{"compound": "Al2C2Mn3V", "space_group": "No. 194", "method": "r2SCAN meta-GGA", "bulk modulus B [GPa]": 147}
{"compound": "InAlF4", "space_group": "P4/mbm", "method": "r2SCAN+rVV10", "bulk modulus B [GPa]": 60}